Simulation summary

According to optB86b-vdW, La₂FeIr₄Sn₃ (space group P4̄m2, #115) (at the lattice parameters of La₂FeIr₄Ge₃) has a density of states within about 0.2 eV of the Fermi energy of 0.582 states/eV per atom, a DOS spin polarization near E_F of -11.13 % and a highest spin moment of any atom of 2.328 μB.

At the DFT-PBEsol level, Au₄Ag₂Cd₃ (space group C2/m, #12) shows a lowest zone-center optical phonon frequency (negative if imaginary) of 18.43 1/cm.

According to PET-MAD-S 1.6 (machine-learned potential), WAlSe₄ (space group Cmmm, #65) (remark: without LO-TO splitting) has a highest-frequency Γ mode without LO–TO splitting of 372 1/cm.

According to PET-MAD-S 1.6 (machine-learned potential), Ge₄SOTe₂ (space group Fmm2, #42) has a bulk modulus B_0 of 20 GPa.

At the PBEsol+SOC level, TaCo₄Au (space group F4̄3m, #216) (remark: doubtful) shows a net magnetization of 0.47 μB per atom.

At the HSE06+D3 level, C₂Cl₄N₃P (space group Cmcm, #63) shows an average volume per atom of 20.6 A^3/atom.

According to optB86b-vdW, Cr₂Fe₅Pd₃ (space group P2/m, #10) (remark: doubtful) has a net magnetization of 0.85 μB per atom.

At the PET-OMat-S (machine-learned potential) level, RuAg₂O₂F₄ (space group C2/m, #12) ((010) in-plane biaxial strain of -3%, no out-of-plane cell relaxation) (remark: doubtful: it relaxed to a cell whose proportions differ from the given one's by over 8%) shows a strain energy of 1.994 meV/atom and an average in-plane stress (tensile positive) of -0.627 GPa.

At the DFT-r2SCAN level, Ca3In4Al2 (space group C2/m) shows a calculated VBM–CBM gap of 0.00 eV.

At the DFT (LDA) level, AgCu (space group P4/mmm, #123) (remark: doubtful: it includes the strain energy of another functional's geometry) shows an E_f of 0.11 eV atom⁻¹.

At the DFT-PBEsol level, ReCo3 (space group P63/mmc) shows an average volume per atom of 10.9 A^3/atom.

At the MVS level, cubic Ba₂BiTaO₆ (space group Fm3̄m, #225) (at 10 GPa) (remark: doubtful) shows an effective mass of electrons of 1.04 m0.

At the MS-PBEl level, InB₄N₅ (space group I4̄, #82) shows a harmonic average of the effective mass of holes over crystal directions of 0.903 m0.

According to optB88-vdW, TiSiGe (space group Fdd2, #43) (+3% [100] uniaxial strain, lateral dimensions fixed) has a density of states within about 0.2 eV of the Fermi energy of 0.367 states/eV per atom.

According to DFT-PBEsol, Ca₂NiO₄ (space group I4/mmm, #139) (opposite spins on successive (101) layers) has an average volume per atom of 11.3 A^3/atom.

According to PET-MAD-S 1.6 (machine-learned potential), Na₂AgTl₃S₆ (space group C2/m, #12) (+1.5% equibiaxial strain in (001)) has an average volume per atom of 22.1 A^3/atom.